Simulation summary

Compound  System  Method  Remark  Transition level above valence band of 4H-SiC (+2/0) [eV]
O vacancy close to the interface between SiO2 and 4H-SiC(1-100)  within a-SiO2, 0.4 Å beyond interface 1, first shell of 2 Si  r²SCAN  one site in one model; the same calculation in HSE06 missed its lab check  0.00